DFT results

rev-vdW-DF2 predicts that NH3 adsorbed on Rh(111) precovered with 7.9 NH per nm² (1.01 nm² cell) has a maximum N-H bond length within the adsorbate of 1.03 angstrom.
B2GP-PLYP-D3(BJ)//ωB97X-D3(BJ) predicts that gaseous SnO(OH) (name: hydroxooxotin) (remark: not checked against measurements) has a vertical ionization energy of 10.27 eV, an adiabatic ionization potential with rearrangement of the cation of 8.81 eV, a vertical electron affinity of 2.68 eV, an adiabatic electron affinity (AEA) of 2.93 eV and a vertical photodetachment energy of the anion of 3.22 eV.
r2SCAN on HSE06 geometries gives the point defect Hf_i in Si (charge +2, spin 1, about C3v symmetry, nucleus: Si with 4 Si at 2.33 to 2.44 Å and 1 Hf at 2.56 Å, 2.56 Å from the atom with the most spin) (remark: the ground state is unsure; the isotropic part lacks core polarization) a ²⁹Si Fermi contact term of 6.16 MHz and a ²⁹Si dipolar hyperfine coupling T (A∥ = a_iso + 2T) of 0.93 MHz.
RPBE//rev-vdW-DF2 gives AlH3 adsorbed on Al-terminated θ-CuAl2(001) (remark: the same calculation in rev-vdW-DF2 missed its lab check) an adsorption energy, with more negative values meaning stronger binding of -1.58 eV and a ΔEf vs. Al(s) and H2(g) of -0.28 eV.
HSE06 ΔSCF on r2SCAN geometries predicts that an O atom (of a hydroxyl; neighbours Zn at 2.08 Å (which has 4 O), Zn at 2.13 Å (5 O), Zn at 2.16 Å (5 O); H at 0.978 Å; 0.98 Å from the defect) at interstitial H (charge -1; as a hydroxyl; nearest metals Zn at 2.3 Å, Zn at 2.4 Å, Zn at 2.8 Å, Zn at 2.8 Å and In at 2.8 Å) in amorphous In-Ga-Zn-O (In:Ga:Zn = 5:1:6) (remark: a learned potential made the glass; it may ionize in a larger cell; metals trap two of the electrons, and in HSE06 such forms are almost never as stable as charge +1; includes a lasting rearrangement of the glass; without the cell's charged background, about 0.2 eV higher per unit of positive charge) has an EB(O 1s) − ⟨EB(O 1s, defect-free film)⟩ of 0.78 eV.
r2SCAN on r2SCAN+rVV10 geometries predicts that one Xe atom in hydrogenated amorphous silicon nitride (SiN:H) with 20% H (modelled as Si44N62H26) (remark: not checked against measurements; the glass is a bond-switching model; in some cells counted from a lower form of the glass) has a median over 5 cells of the minimum solution energy (relative to the free gas, negative if bound) of 1.24 eV.
r2SCAN+rVV10//rev-vdW-DF2 predicts that the dissociation of AlH(N(CH3)2)* into Al(N(CH3)2)* and H* on Al/Sc-terminated Al3Sc(111) (remark: this method puts whole depositions too far uphill) has a reaction energy at infinite separation of the adsorbed species of -0.05 eV.
PBE0-D3(BJ)/SMD//B3LYP-D4 with no outer waters predicts that the aqueous conversion of [Mn(C2H3O2)(H2O)4]⁺ (distorted octahedral, sextet, ligand bound by 2 carboxyl O) to [Mn(C2H3O2)(H2O)3]⁺ (trigonal bipyramidal, sextet, ligand bound by 2 carboxyl O) (balanced by liquid water; ligand, in any protonation state: acetate) (remark: not checked against measurements) has a ΔG°(25 °C) of 12.5 kJ/mol.
PBE0-D3(BJ)//ωB97X-D3(BJ) predicts that the reaction TiF(NH2)(g) + e⁻ → Ti(NH2)⁺(g) + F⁻(g) + e⁻ (remark: not checked against measurements) has a thermodynamic threshold energy at 0 K of 9.41 eV.
LAK on r2SCAN geometries predicts that a Ga atom (bonded to 5 O; 3.55 Å from the defect) at interstitial H (charge +1; as a hydroxyl; nearest metals In at 2.4 Å, In at 2.5 Å, In at 2.6 Å, Ga at 3.1 Å and In at 3.1 Å) in amorphous In-Ga-Zn oxide (In:Ga:Zn = 3:1:1) (remark: such values missed their lab check; a learned potential made the glass) has a ⁷¹Ga QCC (C_Q) of 14.8 MHz.
transition-state theory on ωB97M-V//PBE0-D3(BJ) gives the gas-phase reaction Zn(OMe)2 + H2O → Zn(OH)(OMe) + MeOH (remark: not checked against measurements; the saddle lies below the separated products; the reactants first form a complex; the barrier from the reactants' complex may be much higher) a lg(k′/s⁻¹) at 200 °C and 100 Pa coreactant partial pressure, pseudo-first-order of 4.8, a lg(k′/s⁻¹) at 300 °C and 100 Pa coreactant partial pressure, pseudo-first-order of 4.4 and a lg(k′/s⁻¹) at 400 °C and 100 Pa coreactant partial pressure, pseudo-first-order of 4.1.
rev-vdW-DF2 predicts that the decomposition of surface-bound CH3Br to surface-bound CH3 and bromine adatom on Mo(110) (remark: this method missed its lab check) has an Ea from the adsorbed reactant of 0.34 eV and a transition-state energy relative to the gas-phase reactant of -0.59 eV.
transition-state theory on rev-vdW-DF2//r2SCAN+rVV10 gives the reaction MoF6 → MoF5* + F* at a full inhibitor layer of acetylacetone (enol) (bound by Hacac → C5H7O2* + ½ H2; 3.4 per nm²), less one molecule per cell, on bare TiN(100) surface (1.78 nm² periodic slab, gas held at 10 Pa) (remark: not checked against measurements; its electronic state is in doubt; other bonds change too; with estimated vibrations) an Arrhenius parameter Ea for the rate constant from the adsorbed state at 400 °C of 0.18 eV, a log10(k/s⁻¹) from the adsorbed state at 400 °C of 11.9, a base-10 logarithm of the reverse rate coefficient in s⁻¹ at 400 °C of 9.5 and a log₁₀ of the forward reaction rate per surface site (s⁻¹) at 400 °C, back reaction ignored of 4.1.
ωB97M-V//ωB97X-D3(BJ) predicts that F atom loss from gaseous GeFBr3 to form GeBr3 (remark: not checked against measurements) has a BDE(0 K) of 4.92 eV.
r2SCAN on r2SCAN+rVV10 geometries predicts that a surface N atom (bonded to 3 Si, and to Hf of the adsorbate; 1.2 Å below the adsorbate-free surface's top heavy atom) beside the adsorbed product of the step N-H* + N-Hf(NEtMe)3* → (N)2Hf(NEtMe)2* + HNEtMe (earlier: Hf(NEtMe)4 binds at N-H and loses NEtMe as HNEtMe) on β-Si3N4(0001) with 6.0 NH2 and 6.0 NH per nm² (coverage 0.67 per nm²) (remark: the product may have lower forms) has a Bader charge on N in the ground state of -2.29 e and a N Bader charge (core-hole state, incl. hole charge) of -1.72 e.
ωB97M-V//ωB97X-D3(BJ) gives gaseous PtMe2(OH) (name: hydroxodimethylplatinum) (remark: not checked against measurements) an adiabatic electron affinity (AEA) of 2.24 eV.
r2SCAN+rVV10 gives single Sc atom on freestanding 1H-WS2 monolayer with two adjacent S column vacancies (four S atoms missing) (adatom at its adsorption site, supercell with 77 sheet atoms) a HOMO level, with the atom-side vacuum level as zero of -4.82 eV and a lowest unoccupied eigenvalue aligned to the electrostatic vacuum potential on the atom's side of -4.42 eV.
scalar-relativistic r2SCAN gives a pair of neutral Ru and Sb atoms in vacuum (collision treated classically, repulsive wall only, lowest state found, as a function of relative translational energy) (remark: not checked against measurements) a MTCS at 100 eV of 5.34 Å², a MTCS at 300 eV of 3.45 Å², a MTCS at 1000 eV of 1.92 Å² and a MTCS at 3000 eV of 1.05 Å².
r2SCAN+rVV10 predicts that one Cl2 molecule in borophosphosilicate glass with three B and two P to 14 Si (modelled as Si28B6P4O75) (at one cell's lowest site, centred 3 Å from the nearest atom of the undisturbed glass, closest contact Cl to O 2.94 Å) (remark: not checked against measurements; the glass is a bond-switching model) has an insertion energy (from the gas phase, negative when bound) of -0.62 eV and a zero-point energy correction to the solution energy of 0.02 eV.
r2SCAN gives an O atom (bonded to 2 Ga and 1 Zn; 3.78 Å from the defect) at interstitial H (charge -1; as a hydroxyl; nearest metals Zn at 2.4 Å, In at 2.7 Å, In at 2.8 Å, Ga at 2.8 Å and Ga at 3.0 Å) in amorphous In-Ga-Zn oxide (In:Ga:Zn = 1:3:2) (remark: such values missed their lab check; a learned potential made the glass; it may ionize in a larger cell; metals trap two of the electrons, and in HSE06 such forms are almost never as stable as charge +1) a NQCC C_Q for ¹⁷O of 4.92 MHz and a ηQ of 0.67.
r2SCAN+rVV10//rev-vdW-DF2 gives the reaction Co(acac)3* + H* → Co(acac)2* + Hacac* on Al/Co-terminated CoAl(110) (Hacac: acetylacetone (enol), acac: acetylacetonate) (remark: this method puts whole depositions too far uphill; the slab's lower magnetic state isn't used) a reaction energy at infinite separation of the adsorbed species of -0.38 eV.
r2SCAN predicts that AlAs [F-43m] (in shear on (111) along [1-10], other stresses relaxed) has a bond distance r_Al–As (bond with the largest elongation, shear strain 38.5%) of 2.551 angstrom.
r2SCAN gives Co segregant at the Ti-terminated Rh(111)/TiN(111) coincidence interface (solute on an Rh site, 1.2 Å from the interface, 1.00 nm²/solute, 16:13 matched surface cells, rotated 13.9°, TiN strained by -0.4%/-0.4%) (remark: not checked against measurements; an idealized interface, with no sites tried inside the TiN) a segregation energy ΔE_seg from a bulk Rh substitutional site (negative if bound) of 0.14 eV.
r2SCAN gives Ag at the Σ13 (510)[001] symmetric tilt grain boundary in fcc Cu (A = 0.98 nm² per solute) (remark: only its sign was checked against measurements) a Rice-Wang embrittlement energy per solute atom, signed negative for embrittlers and positive for cohesion enhancers, solute at its lowest-energy site on either fracture surface of 0.03 eV and a ΔW_sep (solute at its lowest-energy fracture-surface site) of 0.00 J m-2.
r2SCAN+rVV10 predicts that an O vacancy near the interface of amorphous Al2O3 on bixbyite In2O3(001) (5.2 Å into the amorphous Al2O3 from interface 1, total charge 0, reaction: the O vacancy + H2 → 2 H on its cations) (remark: one path at one site in one model; not checked against measurements) has a formation energy of the initial state from the neutral site and gas-phase H2 of 0.55 eV, a relative energy of the transition state (zero: separated neutral site and H2 gas molecule) of 1.36 eV and an energy of the reaction-path end point relative to the neutral site and H2 at infinite separation of -0.94 eV.
r2SCAN+rVV10 predicts that the tetragonal (P42/nmc) phase of ZrO2 with cation-site Sc on 12.5% of cation sites and anion-site F on 6.25% of anion sites (zero pressure, one Zr28Sc4O60F4 SQS) has an effective number of nearest neighbors of Sc of 6.4, a mean bond length of scandium atoms of 2.133 angstrom, an effective number of nearest neighbors of Zr of 6.6, a mean bond length of zirconium atoms of 2.149 angstrom, an effective number of nearest neighbors of O of 3.3 and a mean bond length of oxygen atoms of 2.144 angstrom.
PBE0-D3(BJ) gives gaseous Ta(NtBu)H(NEtMe)2 an electric dipole moment of 2.88 D, an orbital energy of the HOMO of -6.35 eV, a calculated HOMO-LUMO separation of 6.03 eV, a ZPE of 928.3 kJ/mol, an absolute entropy at 298 K (standard state) of 623 J/(mol K) and a calculated harmonic wavenumber of the strongest IR absorption band of 1349 cm-1.
LAK on r2SCAN geometries gives an O atom (neighbours In at 2.09 Å (which has 5 O), In at 2.09 Å (5 O), In at 2.15 Å (6 O); 2.42 Å from the defect) at an O vacancy (charge +2; the missing O was bonded to 3 In and 1 Ga; nearest metals Ga at 2.0 Å, In at 2.3 Å, In at 2.5 Å, In at 2.7 Å and In at 3.3 Å) in non-crystalline In-Ga oxide of metal composition In:Ga = 1:1 (remark: such values missed their lab check; a learned potential made the glass) a NQCC C_Q for ¹⁷O of 5.15 MHz and a ηQ of 0.41.
r2SCAN gives the polar o-phase of Hf0.5Zr0.5O2 (Pca2₁) (ε = +1% (biaxial), (001) film, Hf16Zr16O64 SQS supercell, uniform P reversal, oxygen moving across the cation planes via a Pbcm structure) (remark: not checked against measurements) a switching barrier Eb of 168.3 meV per formula unit and a Ps = ΔP/2 along the c axis of 70.1 μC/cm².
HSE06 gives wurtzite AlN co-doped with Li (4.17% of cation sites) and Si (8.33% of cation sites) (zero pressure, one Al42Si4Li2N48 SQS) (remark: the same calculation in r2SCAN+rVV10 missed its lab check) a kt² of 6.9 %.
CCSD(T)//ωB97X-D3(BJ) gives the homogeneous gas reaction in which BCl3 and SiH3N(CH3)2 swap ligands to yield BCl2N(CH3)2 and SiH3Cl (remark: not checked against measurements) a heat of reaction ΔH at 298 K of -109.0 kJ/mol.
HSE06 predicts that the point defect V_O in rutile SnO2 [P4_2/mnm] (charge +1, spin 1/2, about C2v symmetry, nucleus: Sn with 6 O at 2.06 to 2.08 Å, 3.76 Å from the atom with the most spin, mean of 2 alike) (remark: the isotropic part lacks core polarization) has an isotropic ¹¹⁹Sn hyperfine coupling constant A_iso of -169 MHz and an axial component b of the tin-119 hyperfine tensor (A∥ = A_iso + 2b) of -0.61 MHz.